Computed values

When the band of the symmetric Ga-Cl stretch of Cl bonded to Ga (mixed with the Si-Ga stretch of Ga bonded to two Cl and Si; motion of the slab's own bonds; one mode per cell) at the reacting site after the step GaCl3(g) → GaCl2* + Cl* (at two bonded surface atoms (bare Si and bare Si)) on otherwise H-saturated Si(110) surface (lateral cell size 1.3 nm²) is calculated with PBEsol (remark: the product may have lower forms; less sure, as it couples to atoms that were held), the harmonic vibrational wavenumber ν̃ is 418 cm⁻¹.
When Pd on the Al site at the (112)[1-10] symmetric tilt grain boundary in θ-CuAl2 (most compressed Al substitutional site, solute coverage 1/0.83 nm⁻²) is calculated with r2SCAN (remark: not checked against measurements), the impurity segregation energy with respect to a substitutional lattice site in bulk CuAl2 (negative if bound) is -0.75 eV.
We ran r2SCAN on rock salt ZnO with Ce on 4.17% of the cation sites and compensating vacancies on 4.17% of the cation sites (stress-free, one quasi-random Zn44Ce2O48 cell) (remark: not checked against measurements) and found that its unit-cell parameter a is 4.296 Å.
We ran B3LYP-D4/C-PCM on silicon–carbon bond scission by the OH⁻ ion in water for SiC or SiCO modeled as the cluster SiF3-CH2CH2SiH3 (3 added explicit waters, c(etchant) = 1 mol/L, along the associative path) (remark: this method missed its lab check) and found that its ΔG(lower → upper point) at T = 25 °C using the barrier-determining pair from ωB97M-V is 157.2 kJ/mol.